Computed values

CsICl2 (R-3m), (11-20) surface, 6.0 Å film by DFT-PBEsol → EA 3.71 eV
tetragonal AgInS2 (110), 8.2-Å-thick slab by revTPSS → EA 4.46 eV
cubic CdSe (110) (F-43m), 6.5-Å-thick slab by PBE0@PBE → EA 3.53 eV; vs lab value: CdSe (P63mc): electron affinity = 4.95 eV (approximate value)
chalcopyrite AgInTe2 (110), 6.8-Å-thick slab by DFT (r2SCAN) → EA 4.19 eV
MoSeTe (R3m), 2D form, N = 2 layers by HSE06@PBE (remark: doubtful) → EA 3.10 eV
ferroelectric NaNO2 (010), 13.6-Å-thick slab by DFT-PBE → EA 4.40 eV
ordered InP0.5As0.5 (11-20) (P3m1), 4.2-Å-thick slab by optB88-vdW → EA 3.57 eV
ZrS2 (P-3m1), 2D form, N = 2 layers by PBE+D3(BJ) → EA 5.36 eV
InAl2N3 (11-20) (P3m1), 9.8-Å-thick slab by PBE+D3 → EA 3.94 eV
lonsdaleite Ge (11-20), slab thickness 8.0 Å, H-passivated by DFT-PBE → EA 2.97 eV
CaMgTe2 (P3m1), (11-20) surface, 7.1 Å film by LAK → EA 2.59 eV
ordered In0.75Ga0.25N (11-20) (R3m), 8.6-Å-thick slab by PBE0 → EA 4.13 eV